First-principles data

According to r2SCAN+rVV10, Ge(Ga) (site 1 of 6) in As4 Ga6 In1 P3 [R3m] (1 out of 18) (remark: doubtful) has a total magnetic moment per cell of 0.375 μ_B and a largest local magnetic moment (spin contribution) of 0.059 μ_B.